Calculated properties

## Hg4S2SeTe in Amm2
r2SCAN results
ΔEf: -0.20 eV/atom

## CN2Nb3W in Imm2
PET-MAD-S 1.6 (machine-learned potential) results
ΔEf: -0.76 eV/atom

## GaHfNi4 in Cmmm
BEEF-vdW results
ΔEf: -0.40 eV/atom

## IrTi in Pm-3m
AM05 results
ΔEf: -0.74 eV/atom

## AgAu5Sn2 in I4/mmm
r2SCAN+SOC results
ΔEf: 0.03 eV/atom

## Cd4S2Te3Zn in R3m
PBEsol results
ΔEf: -0.45 eV/atom

## BiIrP in P2_1/c
MS2 results
remark: doubtful: it includes the strain energy of another functional's geometry
ΔEf: -0.33 eV/atom

## MgO2Tl2 in R-3m
LDA results
ΔEf: -1.55 eV/atom